DFT results

- cubic intermetallic CrIr3 [Pm-3m, no. 221], +2% uniaxial strain along [111]: MACE-MPA-0 (machine-learned potential) (remark: without LO-TO splitting) top zone-centre optical mode 181 1/cm
- zinc-blende MgSe [F-43m], +1.2% biaxial strain in the (111) plane: TM average volume per atom 26.3 Å³/atom
- tetragonal intermetallic MgNb2Ti [P4/mmm, no. 123]: HSE06 average volume per atom 18.4 Å³/atom
- tetragonal TaTi3C2N2 [P4/mmm, no. 123], on the lattice of HfTi3C2N2: rev-vdW-DF2 N(E) within ~0.2 eV of EF 0.376 states/eV per atom
- orthorhombic strontium lutetium silver selenide SrLuAgSe3 [Cmcm, no. 63]: SevenNet-0 (machine-learned potential) average volume per atom 25.4 Å³/atom
- tetragonal Pb2Fe2OS2F2 [I4/mmm, no. 139]: r²SCAN (remark: without LO-TO splitting) top zone-centre optical mode 527 1/cm
- rhombohedral intermetallic Ni3PtAu4 [R-3m, no. 166]: PBEsol VRH Poisson's ratio 0.369, longitudinal sound velocity vl (polycrystalline) 4.095 km s⁻¹, S-wave velocity of the polycrystalline material 1.866 km s⁻¹, Debye temperature from elastic wave velocities 256.8 K
- In2Si2S3O3 [P1]: PBEsol minimum optical phonon frequency ω_min at the Γ point (imaginary modes negative) 58.58 1/cm
- BeCd2Se3 [P3m1]: r²SCAN calculated band gap 1.40 eV
- BaAl3Si [I4mm]: PET-MAD-S 1.6 (machine-learned potential) K0 60 GPa
- Ge4SSeTe2 [R3m]: PET-MAD-S 1.6 (machine-learned potential) minimum optical phonon frequency ω_min at the Γ point (imaginary modes negative) 43.30 1/cm
- orthorhombic intermetallic Au3Zn2 [Immm, no. 71], on the lattice of Au3Cu2: HSE12 calculated band gap 0.00 eV
- rhombohedral sodium barium tin chloride Na2BaSnCl6 [R3, no. 146], on the lattice of Na2SrSnCl6: HSE06 mean nearest-neighbour distance 2.770 Å, average distance from the Ba site to its 6 nearest neighbors 3.066 Å
- rhombohedral lithium potassium bismuth chloride LiK2BiCl6 [R3, no. 146]: WC minimum optical phonon frequency ω_min at the Γ point (imaginary modes negative) 37.48 1/cm
- tetragonal Na2LiSbSe4 [I-4, no. 82]: r²SCAN εs 17.8
- tetragonal intermetallic Pt2AgZn [P4/mmm, no. 123], at 6 GPa: HSE06 N(E) within ~0.2 eV of EF 0.250 states/eV per atom
- rhombohedral francium rubidium silver arsenide FrRb2Ag3As2 [R-3m, no. 166]: MS2 average volume per atom 30.8 Å³/atom
- KIrO2 [P63/mmc]: r²SCAN (remark: doubtful: two programs disagree under PBEsol) enthalpy of formation -1.14 eV atom⁻¹
- rhombohedral potassium indium copper phosphide KIn2Cu3P2 [R-3m, no. 166]: r²SCAN minimum optical phonon frequency ω_min at the Γ point (imaginary modes negative) 37.66 1/cm
- monoclinic sodium bismuth indium selenide Na2BiInSe4 [P2/m, no. 10]: PBEsol (remark: doubtful) relative permittivity εr (electronic contribution, averaged over directions) 9.267, mean long-wavelength refractive index 3.044
- orthorhombic Sn5PbS2Se2Te2 [Amm2, no. 38]: HSE06 ρ_calc 6.128 g/cm³, mean nearest-neighbour distance 2.831 Å, cell length a 6.111 Å, b lattice parameter 6.111 Å, cell parameter along the c axis 18.55 Å, average distance between Pb and its 6 nearest neighbours 3.089 Å
- monoclinic beryllium cadmium zinc sulfide BeCdZn2S4 [Cm, no. 8]: PET-MAD-S 1.6 (machine-learned potential) minimum optical phonon frequency ω_min at the Γ point (imaginary modes negative) 57.29 1/cm
- hexagonal barium strontium chloride Ba2SrCl6 [P-62m, no. 189]: PET-OMat-S (machine-learned potential) enthalpy of formation -2.70 eV atom⁻¹
- hexagonal Hf2SiO [P63/mmc, no. 194], +1% biaxial strain in the (0001) plane: WC N(E) within ~0.2 eV of EF 0.307 states/eV per atom